Calculated properties

1. zircon-type HfSiO4, Au_Hf: r2SCAN distance between Au and its nearest neighbor O in the +3 charge state 1.98 Å, Au dopant offset from the lattice site at q = +3 0.43 Å, distance between Au and its nearest neighbor O in the +1 charge state 2.02 Å, Au dopant offset from the lattice site at q = +1 0.41 Å, distance between Au and its nearest neighbor O in the 0 charge state 2.02 Å, Au dopant offset from the lattice site at q = 0 0.33 Å